Simulation summary

magnesium iridium platinum silicide (Mg4IrPtSi2) in No. 187 was studied in HSE, where its calculated energy gap equals 0.0 eV.
Within HSE06+D3(BJ), F6NO2Pt in No. 65 (at 6 gigapascals) (remark: doubtful) is found to have a calculated energy gap of 1.3 eV.